First-principles data

compound & case & method & remark & result \\
\hline
amorphous SiO$_{2}$ surface bearing 4.1 OH groups per nm² & reaction O-H* + Ru(EtCp)(dmpd) → O-Ru(EtCp)* + Hdmpd (Ru(EtCp)(dmpd) = (2,4-dimethylpentadienyl)(ethylcyclopentadienyl)ruthenium), A = 1.45 nm², P = 10 Pa & transition-state theory on optB88-vdW//r2SCAN+rVV10 & r2SCAN+rVV10 missed its lab check on sticking probabilities; an approximate top, which may be no true saddle; one patch of a glass that a learned potential made; the slab has a lower form & Arrhenius parameter E$_{a}$ for the rate constant from the adsorbed state at 250 °C 0.48 eV; decadic logarithm of the rate coefficient in s⁻¹ for reaction out of the adsorbed state at 250 °C 8.0; log k$_{b}$ (base 10, backward reaction, s⁻¹) at 250 °C 9.4; log10 of the site-normalized forward reaction rate in s⁻¹ at 250 °C, treating the reaction as irreversible 4.1 \\
amorphous Si3N4 with 4.3 NH2 and 4.3 NH per nm² & reaction N-H* + Mo(NtBu)2(NMe2)2 → N-Mo(NtBu)2(NMe2)* + HNMe2 (Mo(NtBu)2(NMe2)2 = bis(tert-butylimido)bis(dimethylamido)molybdenum) at a full inhibitor layer of acetic acid (bound by AcOH + NH2* → C2H3O2* + NH3; 4.3 per nm²), less one molecule per cell,, 1.16 nm² cell, gas at 10 Pa & transition-state theory on r2SCAN+rVV10 & not checked against measurements; an unconfirmed saddle; its edge-sharing tetrahedra may be unusually reactive; one patch of a glass that a learned potential made; the slab has a lower form; with estimated vibrations & Arrhenius parameter E$_{a}$ for the rate constant from the adsorbed state at 250 °C 1.60 eV; log10 of the pre-exponential factor for the reaction from the adsorbed state in s⁻¹ at 250 °C 9.3; decadic logarithm of the rate coefficient in s⁻¹ for reaction out of the adsorbed state at 250 °C -6.1; log k$_{b}$ (base 10, backward reaction, s⁻¹) at 250 °C 9.1; log10 of the reaction probability at 250 °C -17.4 \\